Simulation summary

Q: What does DFT-PBEsol give for TiTaO$_4$ (Cmc2$_1$, orthorhombic)?
A: The density of states within about 0.4 eV of the Fermi level is 0.329 states/eV per atom, the spin polarisation near the Fermi level is 61.64 % and the largest spin moment on one atom is 0.806 μB.

Q: What does DFT (r2SCAN) give for ordered Ta$_{0.25}$Nb$_{0.75}$Se$_2$ (P2/m, monoclinic)?
A: The density of states within about 0.4 eV of the Fermi level is 0.608 states/eV per atom.

Q: What does DFT-PBEsol give for YAg$_2$Al$_3$ (P6/mmm, hexagonal)?
A: The density of states within about 0.4 eV of the Fermi level is 0.396 states/eV per atom.

Q: What does PBE+D3(BJ) give for WSn$_3$S$_8$ (Imm2, orthorhombic) (on the lattice of WMo3S8)?
A: The density of states within about 0.4 eV of the Fermi level is 0.256 states/eV per atom.

Task: estimate the DFT-PBE result for NbW$_4$MoC$_6$ (P-6m2, hexagonal) (-3% biaxial strain in the (0001) plane).
Answer: density of states within about 0.4 eV of the Fermi level 0.246 states/eV per atom

Task: estimate the PW91 result for V$_4$InC$_3$ (P6$_3$/mmc, hexagonal) (+1.5% biaxial strain in the (0001) plane).
Answer: density of states within about 0.4 eV of the Fermi level 0.533 states/eV per atom

Task: estimate the DFT (LDA) result for Co$_2$Ag$_3$Cu$_{11}$ (P3m1, trigonal) (-1.6% uniaxial strain along [0001]).
Answer: density of states within about 0.4 eV of the Fermi level 0.510 states/eV per atom, spin polarisation near the Fermi level -37.15 %, largest spin moment on one atom 1.507 μB, energy relative to the unstrained cell 2.302 meV/atom and uniaxial stress, positive in tension -3.847 GPa

Q: What does DFT-PBE give for HfTi$_2$C$_3$ (C2/m, monoclinic)?
A: The density of states within about 0.4 eV of the Fermi level is 0.163 states/eV per atom.

Task: estimate the DFT (LDA) result for molybdenum(IV) telluride (MoTe$_2$) (P2$_1$/m, monoclinic) (+1% uniaxial strain along [010], other dimensions held).
Answer: density of states within about 0.4 eV of the Fermi level 0.364 states/eV per atom

Q: What does DFT (LDA) give for ordered Hf$_{0.25}$Ti$_{0.75}$Si (Pmn2$_1$, orthorhombic) (-0.5% biaxial strain in the (001) plane) (remark: doubtful: the average over energy may be far from the value at the Fermi level itself, and can even change the other way)?
A: The density of states within about 0.4 eV of the Fermi level is 0.358 states/eV per atom.

Task: estimate the DFT (r2SCAN) result for YVZr$_2$ (P3m1, trigonal).
Answer: density of states within about 0.4 eV of the Fermi level 0.948 states/eV per atom, spin polarisation near the Fermi level -6.69 % and largest spin moment on one atom 1.739 μB

Q: What does DFT-PBE give for TaW$_5$CN$_5$ (P3m1, trigonal)?
A: The density of states within about 0.4 eV of the Fermi level is 0.401 states/eV per atom.

Task: estimate the DFT (r2SCAN) result for GeSi$_7$C$_7$Sn (P3m1, trigonal) (-0.5% uniaxial strain along [0001]).
Answer: density of states within about 0.4 eV of the Fermi level 0.123 states/eV per atom

Task: estimate the DFT-PBEsol result for ζ-FeZn$_{13}$ (+1.5% biaxial strain in the (001) plane, other dimensions held).
Answer: density of states within about 0.4 eV of the Fermi level 0.306 states/eV per atom and mean in-plane stress, positive in tension 3.302 GPa

Task: estimate the DFT (LDA) result for Ag3CuIn8 (C222) (-4.5% biaxial strain in the (001) plane) (remark: doubtful).
Answer: density of states within about 0.4 eV of the Fermi level 0.350 states/eV per atom

Task: estimate the DFT (r2SCAN) result for Hf2WMo3N6 (P3m1) (-2.25% biaxial strain in the (0001) plane).
Answer: density of states within about 0.4 eV of the Fermi level 0.321 states/eV per atom, energy relative to the unstrained cell 21.34 meV/atom and mean in-plane stress, positive in tension -15.01 GPa